First-principles data

AlN(0001), with three F for every four top Al atoms, surface Al atom (bonded to 3 N, and to O of the adsorbate; 1.8 Å below the adsorbate-free surface's top heavy atom; Al-N 1.86 to 1.88 Å, Al-adsorbate O 1.93 Å) beside intact adsorbed acetylacetone (enol), coverage 1.00 per nm² by r2SCAN ΔSCF on r2SCAN+rVV10 geometries (remark: its lab check passed, but had no case like this; the slab has an unscreened polarization field; a bond of the surface opens) → final-state contribution to the Al 2p3/2 core-level shift relative to the substrate peak 0.20 eV